| Crystal | Space group | Method | Result |
|---|---|---|---|
| Ag2Zn3 | C2/m | r2SCAN meta-GGA | states at the Fermi level per eV per atom of its element (Ag 4d) 0.029; states at the Fermi level per eV per atom of its element (Zn 3d) 0.004 |
| La3MgCo8 | R3m | r2SCAN meta-GGA | formation energy 0.08 eV per atom |
| ScCrTeO6 | P-31c | r²SCAN+U shifted to the HSE06 gap | onset of direct absorption at 1 per μm 4.43 eV; calculated onset above band gap 0.31 eV; onset of direct absorption at 10 per μm 5.83 eV; direct absorption at 589 nm 0.00 per μm; efficiency of an ideal solar cell 0.5 μm thick by direct absorption 0.0 % |
| TaTe3 | Cmcm | HSE06 hybrid DFT | calculated band gap with spin-orbit coupling 0.00 eV |
| Na3LiHf2Se6 | C2/m | r2SCAN meta-GGA | field gradient Vzz (Li) 0.00 ×10²¹ V/m²; field gradient Vzz (Hf) -1.16 ×10²¹ V/m²; field gradient's asymmetry (Hf) 0.30; quadrupole coupling size (Hf) 94.3 MHz; highest NQR line (Hf) 20.0 MHz |
| SmOs2B2 | Fddd | r2SCAN meta-GGA | interband ε2 (3 eV) 13; interband ε2 (5 eV) 9.4 |
| Rb3CeDy3Se8 | R-3m | r²SCAN+rVV10 | nearest neighbours (Ce–Se) 2.86 Å; nearest neighbours (Dy–Se) 2.86 Å; nearest neighbours (Rb–Se) 3.42 Å |
| Cs3Ca2H7 | I4/mmm | r2SCAN meta-GGA | electron mass (in the ab plane) 0.48 m_e |